amorphous HfO<sub>2</sub> with 6.7 OH/nm², reaction [C6H5N]H* + Y(MeCp)3 → [C6H5N]Y(MeCp)2* + MeCpH (Y(MeCp)3 = tris(methylcyclopentadienyl)yttrium) at a full inhibitor layer of aniline (bound by aniline + OH* → C6H6N* + H2O; 4.2 per nm²), supercell area 1.19 nm², p<sub>gas</sub> = 10 Pa | transition-state theory on rev-vdW-DF2//r2SCAN+rVV10 (remark: not checked against measurements; from a constrained structure, not a true saddle; one patch of a glass that a learned potential made; the final products' energy is unknown; with estimated vibrations) | log₁₀ of the net reaction rate per surface site (s⁻¹) at 150 °C, side reactions ignored: -40.0 | log₁₀ of the net reaction rate per surface site (s⁻¹) at 250 °C, side reactions ignored: -33.0 | log₁₀ of the net reaction rate per surface site (s⁻¹) at 350 °C, side reactions ignored: -28.2